Nb<sub>3</sub>Se<sub>8</sub>Ta (R-3m) by r²SCAN+rVV10 => layer net moment 1.69 μB per formula unit, layer thickness between outermost nuclei 3.29 Å, layer spacing in the crystal 6.45 Å, shortest contact between layers 3.73 Å
AsMnTe<sub>4</sub> (P2/m) by r²SCAN+rVV10 => layer net moment 2.71 μB per formula unit, layer thickness between outermost nuclei 3.32 Å, layer spacing in the crystal 6.32 Å, shortest contact between layers 3.56 Å
Br<sub>7</sub>ClV<sub>3</sub> (P3m1) by r²SCAN+U+rVV10 => layer net moment 7 μB per formula unit, layer thickness between outermost nuclei 2.94 Å, layer strain when freed 0.0 %, layer spacing in the crystal 6.03 Å, shortest contact between layers 3.76 Å
TaTe<sub>2</sub> (R-3m) by r²SCAN+rVV10 => layer net moment 0.35 μB per formula unit, layer thickness between outermost nuclei 3.60 Å, layer strain when freed 0.3 %, layer spacing in the crystal 7.04 Å, shortest contact between layers 4.03 Å
Ag<sub>3</sub>Br<sub>8</sub>Pu (R-3m) by r²SCAN+rVV10 => layer net moment 3 μB per formula unit, layer thickness between outermost nuclei 3.35 Å, layer strain when freed 0.0 %, layer spacing in the crystal 6.23 Å, shortest contact between layers 3.76 Å
AlCaPdSr (R3m) by r²SCAN+rVV10 => layer net moment 0.04 μB per formula unit, layer thickness between outermost nuclei 3.91 Å, layer strain when freed 1.5 %, layer spacing in the crystal 7.79 Å, shortest contact between layers 4.41 Å
CoMn<sub>2</sub>O<sub>6</sub> (C2/m) by r²SCAN+U+rVV10 => layer net moment 7 μB per formula unit, layer thickness between outermost nuclei 1.90 Å, layer strain when freed -0.2 %, layer spacing in the crystal 4.40 Å, shortest contact between layers 3.00 Å
CrO<sub>10</sub>V<sub>3</sub> (P-4m2) by r²SCAN+U+rVV10 => layer net moment 1 μB per formula unit, layer thickness between outermost nuclei 2.12 Å, layer strain when freed -0.9 %, layer spacing in the crystal 4.08 Å, shortest contact between layers 2.50 Å
Cr<sub>2</sub>Se<sub>6</sub>U (C2/m) by r²SCAN+rVV10 => layer net moment 6 μB per formula unit, layer thickness between outermost nuclei 3.25 Å, layer spacing in the crystal 6.00 Å, shortest contact between layers 3.68 Å
CoCrSe<sub>4</sub> (P2/m) by r²SCAN+rVV10 => layer net moment 2.76 μB per formula unit, layer thickness between outermost nuclei 3.01 Å, layer spacing in the crystal 5.47 Å, shortest contact between layers 3.35 Å
Zr3NbSe8 (R-3m) by r²SCAN+rVV10 => layer net moment 0.99 μB per formula unit, layer thickness between outermost nuclei 3.20 Å, layer strain when freed 0.0 %, layer spacing in the crystal 6.34 Å, shortest contact between layers 3.79 Å
Cl<sub>2</sub>NiO<sub>8</sub> (R-3) by r²SCAN+rVV10 => layer net moment 2 μB per formula unit, layer thickness between outermost nuclei 6.29 Å, layer strain when freed -0.7 %, layer spacing in the crystal 7.00 Å, shortest contact between layers 2.83 Å